First-principles data

| Formula | Symmetry | Theory | Remark | Energy of mixing from NbAu and VAu in the P4/mmm structure [meV/atom] |
|---|---|---|---|---|
| Nb<sub>3</sub>VAu<sub>4</sub> | I4/mmm | PBEsol+SOC | doubtful: it includes the strain energy of another functional's geometry | 19.56 |